First-principles data

HSE06 predicts that C19H17BrO2 in P21 has a theoretical energy gap of 4.1 eV.

GW (G₀W₀@r2SCAN) gives MgCN2 in P6_3/mmc, hexagonal a theoretical energy gap of 6.6 eV.

HSE06 gives NaCr2Cl6 in C2/m a theoretical energy gap of 0.4 eV.

HSE06 predicts that C11H10BF2IN2 in P-1, triclinic has a theoretical energy gap of 2.4 eV.